DFT results

DD-PBE0 on HSE06 geometries gives a complex of C substituting for O and Ti substituting for Zr in monoclinic O2Zr (charge -1, spin 1/2, on the O site with 4 Zr at a mean 2.21 Å, about C1 symmetry, nucleus: Zr with 6 O at 2.04 to 2.32 Å and 1 C at 2.26 Å, 2.26 Å from the atom with the most spin) (remark: not checked against measurements; this charge is never the stable one) a quadrupole coupling eQVzz/h of ⁹¹Zr of -26.0 MHz.